Simulation summary

At the DFT-r2SCAN level, rhombohedral CrPd$_{23}$Sb$_{12}$Te$_{12}$ [R3] shows a total magnetic moment per atom of 0.08 μB/atom. According to DFT-r2SCAN, Co2Si [P-62m] has a total magnetic moment per atom of 0.68 μB/atom. According to r²SCAN+rVV10, K2Dy4Cu4S9 [C2/m] (remark: 4f moments left out) has a total magnetic moment per atom of 0.00 μB/atom. At the r²SCANh level, KY18Cu5Si6S42 [R3] shows a total magnetic moment per atom of 0.00 μB/atom. At the DFT-r2SCAN level, monoclinic HgLa$_{3}$N [C2/m] shows a total magnetic moment per atom of 0.00 μB/atom. According to r²SCAN+rVV10, RaCa2Pt [Cmcm] has a total magnetic moment per atom of 0.00 μB/atom. According to DFT-r2SCAN, beta-USi2 [P6/mmm] has a total magnetic moment per atom of 0.00 μB/atom. At the r²SCAN+rVV10 level, rhombohedral Pd$_{20}$Te$_{7}$ [R$\bar{3}$] shows a total magnetic moment per atom of 0.00 μB/atom. At the DFT-r2SCAN level, triclinic Al$_{31}$AsBa$_{16}$O$_{64}$ [P1] shows a total magnetic moment per atom of 0.00 μB/atom. At the DFT-r2SCAN level, tetragonal DyNbO$_{4}$ (remark: 4f moments left out) shows a total magnetic moment per atom of 0.00 μB/atom. According to r²SCANh, O$_{4}$SiZn$_{2}$ phase III has a total magnetic moment per atom of 0.00 μB/atom. According to r²SCANh, Cd12Zn4SeS15 [R3m] has a total magnetic moment per atom of 0.00 μB/atom. According to r²SCAN+rVV10, monoclinic CuIn$_{31}$Se$_{16}$Sn$_{16}$ [P2] has a total magnetic moment per atom of 0.00 μB/atom. At the DFT-PBEsol level, monoclinic GeSi$_{3}$Ti$_{4}$ [P2$_{1}$/m] shows a total magnetic moment per atom of 0.00 μB/atom. At the DFT-r2SCAN level, Sc6TeO12 [R-3] shows a total magnetic moment per atom of 0.00 μB/atom. According to DFT-HSE06, triclinic Ag$_{16}$Ge$_{7}$O$_{24}$Ti [P1] has a total magnetic moment per atom of 0.00 μB/atom.